{"formula": "NbVS₅", "sg": "Pnma, no. 62", "xc": "PBEsol", "ρ_calc [g/cm^3]": 2.392, "⟨d_NN⟩ [Å]": 2.175, "cell length a [Å]": 14.66, "length of lattice vector b [Å]": 6.762, "c-axis length [Å]": 8.518, "mean radius of the first coordination shell around the sulfur site [Å]": 2.209}
{"formula": "Ca2La4PdPt5", "sg": "I4/mmm", "xc": "PBEsol", "mean density of states in a window of roughly ±0.4 eV centred on E_F [states/eV per atom]": 0.530, "VRH shear modulus G [GPa]": 26.14, "Hill Young's modulus E_H [GPa]": 70.77, "highest zone-center phonon frequency of the computed cell [cm^-1]": 211.9, "formation energy referenced to the P4/mmm phases of CaLa₂Pd₃ and CaLa₂Pt₃ [meV/atom]": -3.118, "polycrystalline Poisson's ratio ν (Hill average)": 0.354}